Q: What does r2SCAN+rVV10 shifted to the HSE06 gap give for Ba6Ge2NH (P2_1/c, monoclinic)?
A: The refractive index at long wavelengths is 3.64, the electronic permittivity is 13.2, the refractive index at 589 nm is 3.41, the birefringence at long wavelengths is 0.104, the birefringence at 589 nm is 0.352 and the onset of direct absorption at 1 per μm is 1.00 eV.

Q: What does r2SCAN shifted to the HSE06 gap give for RbPaTiO5 (rubidium protactinium titanium oxide) (C2/c, monoclinic)?
A: The refractive index at long wavelengths is 1.88, the electronic permittivity is 3.53, the refractive index at 589 nm is 1.92, the birefringence at long wavelengths is 0.052, the birefringence at 589 nm is 0.056 and the Abbe number is 33.

Task: estimate the r2SCAN+rVV10 shifted to the HSE06 gap result for the Rb-K-Au-Bi compound Rb3KAu2Bi2 (Pm, monoclinic).
Answer: refractive index at long wavelengths 2.87, electronic permittivity 8.24, refractive index at 589 nm 4.36, birefringence at long wavelengths 0.695, birefringence at 589 nm 1.905 and onset of direct absorption at 1 per μm 1.85 eV

Q: What does r2SCAN shifted to the HSE06 gap give for Li2PrIrH8 (lithium praseodymium iridium hydride) (P-3m1, trigonal)?
A: The refractive index at long wavelengths is 2.28, the electronic permittivity is 5.19, the refractive index at 589 nm is 2.43, the birefringence at long wavelengths is 0.046, the birefringence at 589 nm is 0.017 and the Abbe number is 8.5.

Task: estimate the r2SCAN+rVV10 shifted to the HSE06 gap result for CsNaAl2Br8 (cesium sodium aluminum bromide) (R-3, rhombohedral).
Answer: refractive index at long wavelengths 1.75, electronic permittivity 3.05, refractive index at 589 nm 1.78, birefringence at long wavelengths 0.006, birefringence at 589 nm 0.007 and Abbe number 38

Task: estimate the r2SCAN+U+rVV10 shifted to the HSE06 gap result for MgMoF6 (magnesium molybdenum fluoride) (C2/m, monoclinic).
Answer: refractive index at long wavelengths 1.58, electronic permittivity 2.51, refractive index at 589 nm 1.60, birefringence at long wavelengths 0.075, birefringence at 589 nm 0.079 and onset of direct absorption at 1 per μm 4.75 eV

Q: What does r2SCAN shifted to the HSE06 gap give for Y6AgSi2S14 (P1, triclinic)?
A: The refractive index at long wavelengths is 2.86, the electronic permittivity is 8.20, the refractive index at 589 nm is 2.70, the birefringence at long wavelengths is 0.309, the birefringence at 589 nm is 0.134 and the onset of direct absorption at 1 per μm is 0.80 eV.

Task: estimate the r2SCAN+rVV10 shifted to the HSE06 gap result for Rb2NaInP2 (Ibam).
Answer: refractive index at long wavelengths 2.52, electronic permittivity 6.36, refractive index at 589 nm 2.96, birefringence at long wavelengths 0.130, birefringence at 589 nm 0.219 and onset of direct absorption at 1 per μm 1.99 eV